DFT results

Task: estimate the r2SCAN meta-GGA result for Ca2Cu2Ga3 (space group C2/m).
Answer: Fermi-level DOS projected onto Ca 3d orbitals (per eV per Ca atom) 0.38, Fermi-level DOS projected onto Cu 3d orbitals (per eV per Cu atom) 0.099, Fermi-level DOS projected onto Ga 4s orbitals (per eV per Ga atom) 0.044 and Fermi-level DOS projected onto Ga 4p orbitals (per eV per Ga atom) 0.37

Q: What does r2SCAN meta-GGA give for Y₃AgIn₃Ge₂ (space group P6̄2m)?
A: The Fermi-level DOS projected onto Y 4d orbitals (per eV per Y atom) is 0.70, the Fermi-level DOS projected onto Ag 4d orbitals (per eV per Ag atom) is 0.10, the Fermi-level DOS projected onto In 5s orbitals (per eV per In atom) is 0.075, the Fermi-level DOS projected onto In 5p orbitals (per eV per In atom) is 0.22, the Fermi-level DOS projected onto Ge 4s orbitals (per eV per Ge atom) is 0.029 and the Fermi-level DOS projected onto Ge 4p orbitals (per eV per Ge atom) is 0.27.

Q: What does r2SCAN+rVV10 give for Hg₄ZnTe₅ (space group R3m)?
A: The Fermi-level DOS projected onto Hg 5d orbitals (per eV per Hg atom) is 0.001, the Fermi-level DOS projected onto Zn 3d orbitals (per eV per Zn atom) is 0.00, the Fermi-level DOS projected onto Te 5s orbitals (per eV per Te atom) is 0.00 and the Fermi-level DOS projected onto Te 5p orbitals (per eV per Te atom) is 0.005.

Q: What does r2SCAN meta-GGA give for Er₂Co₁₂P₇ (space group P6̄)?
A: The Fermi-level DOS projected onto Er 5d orbitals (per eV per Er atom) is 0.31, the Fermi-level DOS projected onto Co 3d orbitals (per eV per Co atom) is 0.50 and the Fermi-level DOS projected onto P 3p orbitals (per eV per P atom) is 0.15.

Q: What does r2SCAN meta-GGA give for Ba₂SrZn₉ (space group R3̄m)?
A: The Fermi-level DOS projected onto Ba 5d orbitals (per eV per Ba atom) is 0.88, the Fermi-level DOS projected onto Sr 4d orbitals (per eV per Sr atom) is 0.89 and the Fermi-level DOS projected onto Zn 3d orbitals (per eV per Zn atom) is 0.008.

Task: estimate the r2SCAN meta-GGA result for ZrTaSb (space group I4/mmm).
Answer: Fermi-level DOS projected onto Zr 4d orbitals (per eV per Zr atom) 0.67, Fermi-level DOS projected onto Ta 5d orbitals (per eV per Ta atom) 0.49, Fermi-level DOS projected onto Sb 5s orbitals (per eV per Sb atom) 0.010 and Fermi-level DOS projected onto Sb 5p orbitals (per eV per Sb atom) 0.084

Task: estimate the r2SCAN+U result for Ac₂BiNiO₆ (space group C2/m).
Answer: Fermi-level DOS projected onto Bi 6s orbitals (per eV per Bi atom) 0.32, Fermi-level DOS projected onto Bi 6p orbitals (per eV per Bi atom) 0.002, Fermi-level DOS projected onto Ni 3d orbitals (per eV per Ni atom) 0.094, Fermi-level DOS projected onto Ac 6d orbitals (per eV per Ac atom) 0.008, Fermi-level DOS projected onto Ac 5f orbitals (per eV per Ac atom) 0.009 and Fermi-level DOS projected onto O 2p orbitals (per eV per O atom) 0.13

Q: What does r2SCAN meta-GGA give for filled skutterudite CeRu₄Sb₁₂?
A: The Fermi-level DOS projected onto Ce 5d orbitals (per eV per Ce atom) is 0.095, the Fermi-level DOS projected onto Ce 4f orbitals (per eV per Ce atom) is 0.80, the Fermi-level DOS projected onto Ru 4d orbitals (per eV per Ru atom) is 0.29, the Fermi-level DOS projected onto Sb 5s orbitals (per eV per Sb atom) is 0.007 and the Fermi-level DOS projected onto Sb 5p orbitals (per eV per Sb atom) is 0.24.

Q: What does r2SCAN meta-GGA give for Sc₃Ru₃Ge₂P (space group P6̄2m)?
A: The Fermi-level DOS projected onto Sc 3d orbitals (per eV per Sc atom) is 0.31, the Fermi-level DOS projected onto Ru 4d orbitals (per eV per Ru atom) is 0.64, the Fermi-level DOS projected onto Ge 4s orbitals (per eV per Ge atom) is 0.008, the Fermi-level DOS projected onto Ge 4p orbitals (per eV per Ge atom) is 0.19 and the Fermi-level DOS projected onto P 3p orbitals (per eV per P atom) is 0.083.

Task: estimate the r2SCAN meta-GGA result for ScRhSb (space group F4̄3m).
Answer: Fermi-level DOS projected onto Sc 3d orbitals (per eV per Sc atom) 0.94, Fermi-level DOS projected onto Rh 4d orbitals (per eV per Rh atom) 0.74, Fermi-level DOS projected onto Sb 5s orbitals (per eV per Sb atom) 0.020 and Fermi-level DOS projected onto Sb 5p orbitals (per eV per Sb atom) 0.72

Q: What does r2SCAN+rVV10 give for SrLa₂AlN (space group P4/mmm)?
A: The Fermi-level DOS projected onto Sr 4d orbitals (per eV per Sr atom) is 0.35, the Fermi-level DOS projected onto La 5d orbitals (per eV per La atom) is 0.60, the Fermi-level DOS projected onto La 4f orbitals (per eV per La atom) is 0.046, the Fermi-level DOS projected onto Al 3p orbitals (per eV per Al atom) is 0.89 and the Fermi-level DOS projected onto N 2p orbitals (per eV per N atom) is 0.030.

Task: estimate the r2SCAN+rVV10 result for GaBi (space group C2/m).
Answer: Fermi-level DOS projected onto Ga 4s orbitals (per eV per Ga atom) 0.099, Fermi-level DOS projected onto Ga 4p orbitals (per eV per Ga atom) 0.21, Fermi-level DOS projected onto Bi 6s orbitals (per eV per Bi atom) 0.038 and Fermi-level DOS projected onto Bi 6p orbitals (per eV per Bi atom) 0.42

Q: What does r2SCAN+rVV10 give for MnNbTe4 (space group P2/m)?
A: The Fermi-level DOS projected onto Mn 3d orbitals (per eV per Mn atom) is 0.16, the Fermi-level DOS projected onto Nb 4d orbitals (per eV per Nb atom) is 0.76, the Fermi-level DOS projected onto Te 5s orbitals (per eV per Te atom) is 0.008 and the Fermi-level DOS projected onto Te 5p orbitals (per eV per Te atom) is 0.29.

Q: What does r2SCAN meta-GGA give for Y₃MgIr₈ (space group R3m)?
A: The Fermi-level DOS projected onto Y 4d orbitals (per eV per Y atom) is 0.53 and the Fermi-level DOS projected onto Ir 5d orbitals (per eV per Ir atom) is 0.91.

Q: What does r2SCAN meta-GGA give for Ti₆Ni₅Cu (space group P1̄)?
A: The Fermi-level DOS projected onto Ti 3d orbitals (per eV per Ti atom) is 0.92, the Fermi-level DOS projected onto Ni 3d orbitals (per eV per Ni atom) is 0.40 and the Fermi-level DOS projected onto Cu 3d orbitals (per eV per Cu atom) is 0.15.

Task: estimate the r2SCAN meta-GGA result for Mn₂ZnC (space group R3m).
Answer: Fermi-level DOS projected onto Mn 3d orbitals (per eV per Mn atom) 0.42, Fermi-level DOS projected onto Zn 3d orbitals (per eV per Zn atom) 0.010 and Fermi-level DOS projected onto C 2p orbitals (per eV per C atom) 0.083